Calculated properties

## nitrogen substituting for oxygen in amorphous InGaZnO4, original O-site coordination: Ga, Zn and In at 1.86, 1.97 and 2.21 Å, respectively
HSE06 (relaxed in HSE06) results
remark: a learned potential made the glass; not checked against measurements, and a related check on crystals missed; one site in one model
(0/+) charge transition level below the CBM: 0.46 eV
(−/0) charge transition level below the CBM: 1.00 eV
(−/+) charge transition level above the VBM: 2.00 eV
(0/+) charge transition level above the VBM: 2.27 eV
(−/0) charge transition level above the VBM: 1.73 eV